Calculated properties

Na$_{3}$PO$_{2}$S$_{2}$ [Fmm2, orthorhombic]; r²SCAN+rVV10; enthalpy of formation -1.70 eV/atom
KH$_{2}$Br$_{3}$ [C2/c, monoclinic]; r²SCAN+rVV10; enthalpy of formation -0.82 eV/atom